First-principles data

Task: estimate the r2SCAN+rVV10 result for La2Yb2Te5 (Pmc21).
Answer: volume 32.5 Å³ per atom

Q: What does DFT-r2SCAN give for CaMo3P (R-3m)?
A: The volume is 18.9 Å³ per atom.

Task: estimate the DFT-r2SCAN result for LaSc3InN5 (P1).
Answer: volume 13.7 Å³ per atom

Q: What does DFT-r2SCAN give for AuInHfF6 (P21)?
A: The volume is 14.2 Å³ per atom.

Task: estimate the DFT-r2SCAN result for ordered NiSb0.25As0.75 (Cmcm).
Answer: volume 14.9 Å³ per atom

Q: What does r2SCAN+rVV10 give for ZrW2O7 (P21/c)?
A: The volume is 11.7 Å³ per atom.

Task: estimate the DFT-r2SCAN result for Sr3Mo2Al3 (Amm2).
Answer: volume 30.2 Å³ per atom

Task: estimate the DFT-r2SCAN result for GaSbO4 (I41md) (no spin).
Answer: volume 10.8 Å³ per atom